DFT results

According to MACE-MPA-0+D3(BJ) (machine-learned potential), Y2In2AlN5 (R-3m) has a volume per atom of 12.5 Å³/atom. At the HSE06@PBE level, F$_{3}$Li$_{2}$Na (P2/m) (ε$_{biax}$ = +1% in the (010) plane, all other strains zero) shows a computed E$_{g}$^dir of 9.680 eV. According to revPBE, PbS$_{3}$Ti (Pm$\bar{3}$m) has a volume per atom of 22.4 Å³/atom. At the PBEsol level, L12 Pt3In (Pm-3m) shows a lowest ω$_{opt}$(Γ) (< 0 if imaginary) of 103.2 cm^-1. According to PBE, a sheet of Sb2Se2Te has an E$_{vac}$ − E$_{VBM}$ of 5.53 eV. At the PBE+D3(BJ) level, fcc Cs shows an elastic modulus C$_{44}$ of 1.58 GPa. According to SevenNet-0 (machine-learned potential), NbO$_{6}$Sr$_{2}$Zr (P4/mmm) has a G$_{H}$ of 71.48 GPa, an isotropic Young's modulus in the Voigt–Reuss–Hill (VRH) scheme of 186.2 GPa, an elastic modulus C$_{11}$ of 301.9 GPa, an elastic modulus C$_{12}$ of 80.85 GPa, an elastic modulus C$_{13}$ of 85.93 GPa and an elastic modulus C$_{33}$ of 303.9 GPa. According to MACE-MPA-0 (machine-learned potential), ordered Al$_{0.75}$In$_{1.25}$O$_{3}$ (P1) has a formation enthalpy of -2.19 eV per atom.